DFT results

[r2SCAN+rVV10] Nb2PdS6 (C2/m), (40-1) surface, ending in S over S, Nb, S and Pd: work function = 5.85 eV
[DFT-r2SCAN] (110) B2 ZrZn surface, ZrZn termination above ZrZn: work function = 4.10 eV
[DFT-r2SCAN] D022 VPd3 (I4/mmm), (101) surface, ending in half a plane of Pd over Pd and V: work function = 4.55 eV
[DFT-r2SCAN] A15 Nb3Ga (Pm-3n), (110) surface, ending in Ga over Nb: work function = 4.87 eV
[r2SCAN+rVV10] (010) HgSnSe surface (Cmme), half a plane of Hg termination above SnSe: work function = 4.30 eV
[DFT-r2SCAN] (101) Zr2Te surface (Pnma), Zr termination above Zr and 2 Te: work function = 3.29 eV
[DFT-r2SCAN] (100) BaMg4Zn surface (Pmma), BaMgZn termination above Mg: work function = 2.48 eV
[DFT-r2SCAN] (010) V4W4Mo3 surface (C2/m), V4W4Mo3 termination above V4W4Mo3: work function = 4.72 eV
[DFT-r2SCAN] (011) Gd3Zn11 surface (Immm), half a plane of Zn termination above Zn and Zn: work function = 3.96 eV
[DFT-r2SCAN] (10-10) HfZrN surface (P3m1), half a plane of Zr termination above Hf: work function = 3.68 eV
[DFT-r2SCAN] (110) antiperovskite Ti3InC surface (Pm-3m), TiInC termination above 2 Ti: work function = 3.75 eV
[DFT-r2SCAN] (011) AgPSe surface (Pnma), AgP termination above Se: work function = 5.35 eV